When the first intermediate in silicon nitride etching by aqueous H3PO4, modeled as Si-N cleavage in the Si(NH2)3-NH2 cluster (3 further explicit waters, etchant at 1 mol/L, associative path; at this point: adduct) is calculated with ωB97M-V/SMD//B3LYP-D4, the Wiberg bond index of the Si–N bond to the leaving group is 0.85, the central Si atomic charge (IAO) is 1.74 e, the intrinsic atomic orbital (IAO) charge of the departing nitrogen is -1.04 e and the Wiberg bond order of the new Si–O bond is 0.62.
We ran r2SCAN+rVV10 on Al-V co-doped m-HfO2 (P21/c), 3.12 cat% Al and 3.12 cat% V (stress-free, Hf30AlVO64 SQS supercell, one configuration) and found that its average transverse effective charge Z*_T of Al is 3.49 e, its average transverse effective charge Z*_T of Hf is 5.15 e, its average transverse effective charge Z*_T of V is 5.46 e and its average transverse effective charge Z*_T of O is -2.55 e.
When a Ga atom (bonded to 4 O; 3.26 Å from the defect) at interstitial H (charge +1; as a hydroxyl; nearest metals In at 2.3 Å, Zn at 2.4 Å, Zn at 2.4 Å, Ga at 2.7 Å and In at 2.8 Å) in amorphous InGaZnO4 (cooled at 3 K/ps) is calculated with LAK on r2SCAN geometries (remark: such values missed their lab check; a learned potential made the glass; includes a lasting rearrangement of the glass), the ⁷¹Ga QCC (C_Q) is 20.5 MHz.
When an O atom (bonded to 5 Zn at 2.02 to 2.26 Å) in amorphous In-Zn-O with In:Zn = 1:2 (quenched sample no. 2, free of defects) is calculated with LAK on r2SCAN geometries (remark: such values missed their lab check; a learned potential made the glass), the C_Q (e²qQ/h) of ¹⁷O is 1.91 MHz.